{"formula": "CaRh2Si2", "sg": "#139", "xc": "HSE06 + spin-orbit coupling", "thermoelectric power of the undoped crystal parallel to the a axis at 300 K [μV/K]": 1, "thermoelectric power of the undoped crystal parallel to the a axis at 600 K [μV/K]": 1, "thermoelectric power of the undoped crystal parallel to the a axis at 900 K [μV/K]": 2, "Sc (undoped, 300 K) [μV/K]": 1, "Sc (undoped, 600 K) [μV/K]": 2, "Sc (undoped, 900 K) [μV/K]": 3}
{"formula": "AlB3O7Sr", "sg": "#67", "xc": "r²SCAN", "dNN(B–O) [Å]": 1.39, "dNN(Al–O) [Å]": 1.81, "dNN(Sr–O) [Å]": 2.53}